DFT results

r2SCAN predicts that β-molybdenum disilicide(10-10) surface (half a layer of Si termination above Mo, from the bulk band edges) has an ionisation energy of 4.22 eV.

r2SCAN predicts that tetragonal Cu2Bi2O2TeSe(1 0 2) surface (P4mm) (half a layer of Cu termination above O and, on the other side, half a layer of Cu termination above O and Se) has a mean surface excess energy per unit area of 0.46 J m⁻² and an average of the principal surface stresses (mean of both faces, tension positive) of 0.0 N/m.